According to vdW-DF-cx, magnesium boron nitride [P4/mmm, #123] (+3% biaxial strain in the (001) plane, other dimensions held) (remark: without LO-TO splitting) has an ω_max(Γ) of 1689 cm⁻¹.
According to GGA-PBEsol, SrPtO3 [Cmcm] has a K0 of 161 GPa.
At the GGA-PBEsol level, monoclinic HfO2 [P21/c] (at 4 GPa) shows a lowest zone-center optical phonon frequency (negative if imaginary) of 131.6 cm⁻¹, a mean phonon thermal conductivity κph at a temperature of 300 K of 14.48 W/m·K and an isotropic average of the lattice thermal conductivity tensor at 300 K in the absence of isotopic disorder of 14.54 W/m·K. When HfO2 (monoclinic, P21/c) at ambient pressure is measured, the thermal conductivity is 1.14 W/(m K).
According to r²SCAN+D3(BJ)-ATM, VAuAl [Cmcm, #63] has a mean atomic volume of 15.7 Å^3/atom.
According to vdW-DF3-opt2, BaSi2 [P4332] (+1.5% uniaxial strain along [001]) has an energy relative to the unstrained structure of 0.987 meV atom⁻¹ and a σ_uniaxial (tensile > 0) of 0.846 GPa.
At the BEEF-vdW level, TaNb2SiC4 [P3m1, #156] shows a mean density of states in a window of roughly ±0.2 eV centred on EF of 0.508 states/eV per atom.
At the SevenNet-0 (machine-learned potential) level, Fe3Al2Si [P4/mmm, #123] shows a K0 of 198 GPa.
At the GGA-PBEsol level, pyrochlore lanthanum hafnate shows a mean atomic volume of 14.0 Å^3/atom.
At the HSE level, LaCo3Cu2 [P6/mmm] shows a degree of spin polarisation around EF of 1.63 % and a maximum local spin moment of 1.839 μ_B.
According to SOGGA11, RhZr [Pm-3m] (remark: without LO-TO splitting) has an ω_max(Γ) of 118 cm⁻¹.
According to r²SCAN, titanium arsenide [P-6m2, #187] (-1% biaxial strain in the (0001) plane) has a lowest zone-center optical phonon frequency (negative if imaginary) of 258.1 cm⁻¹.
At the OFR2 level, Si5C [I-4m2, #119] (+0.75% biaxial strain in the (001) plane) shows a mean atomic volume of 16.6 Å^3/atom.